First-principles data

At the GW (G0W0 from LDA) level, PbTiO<sub>3</sub> (space group P4mm, #99) shows a computed min. direct gap of 3.738 eV.